Q: What does DFT-r2SCAN give for Y2Fe2O7 (#227)?
A: The mean spins with what they induce (Fe) is 3.99 μB.

Q: What does DFT-HSE06 give for LaYO2Te (#107)?
A: The calculated least direct gap is 3.04 eV, the calculated band gap with spin-orbit coupling is 2.20 eV and the calculated least direct gap with spin-orbit coupling is 2.76 eV.

Q: What does DFT-r2SCAN give for VMo4Rh5 (Pmmm)?
A: The reflectance (450 nm) is 67 %, the reflectance (550 nm) is 66 %, the reflectance (633 nm) is 67 % and the reflectance (650 nm) is 67 %.

Q: What does r2SCAN+rVV10 shifted to the HSE06 gap give for K2CaCdBi2 (Ibam)?
A: The calculated onset above band gap is 0.12 eV, the onset of direct absorption at 10 per μm is 1.87 eV, the direct absorption at 589 nm is 29 per μm and the efficiency of an ideal solar cell 0.5 μm thick by direct absorption is 27.8 %.

Task: estimate the r2SCAN+rVV10 result for LaIn2SnTe4 (#10).
Answer: mean interband ε2 from 800 to 2500 nm 9.6

Task: estimate the DFT-r2SCAN result for Fr2TlRhF6 (Fm-3m).
Answer: mean Bader charge (Fr) 0.94 e, mean Bader charge (Tl) 0.91 e, mean Bader charge (Rh) 1.63 e and mean Bader charge (F) -0.74 e

Task: estimate the r2SCAN+U result for Pb4CrSb3O13 (#160).
Answer: electron mass (in the ab plane) 0.32 m_e and electron mass (along c) 0.30 m_e

Task: estimate the DFT-r2SCAN result for Gd4ZrO4Se4 (#12).
Answer: formation energy -2.95 eV/atom

Task: estimate the DFT-r2SCAN result for Ta2Pd9Ag (#123).
Answer: plasma frequency 3.08 eV, rms Fermi velocity 5.30 ×10⁵ m/s, resistivity times mean free path 30.0 ×10⁻¹⁶ Ω m², lowest plasma frequency 2.17 eV, highest plasma frequency 3.45 eV and resistivity times mean free path along best axis 24.0 ×10⁻¹⁶ Ω m²

Q: What does DFT-r2SCAN give for Ni15GaAl4 (#123)?
A: The volume is 11.0 Å³/atom.

Q: What does DFT-r2SCAN give for SrMg3In4 (#123)?
A: The permittivity at 633 nm (ε1) is -19 and the permittivity at 633 nm (ε2) is 13.

Q: What does r2SCAN+U give for Rb4UBr7 (#12)?
A: The site moments (U) is 2.76 μB.